First-principles data

| Crystal | Symmetry | Theory | Result | experiment |
|---|---|---|---|---|
| Be | P63/mmc | GGA-PBEsol | resistivity from phonons at 300 K (along c) 4.270 μΩ cm; electron-phonon coupling constant λ 0.164 | resistivity = 4.31 μΩ cm (single crystal, along c, 293 K, 99.99 wt% pure), electron–phonon coupling constant = 0.24 (recommended thermodynamic lambda) |
| AuAg2In | P-6m2 | GGA-PBEsol | volume 18.2 Å³ per atom | - |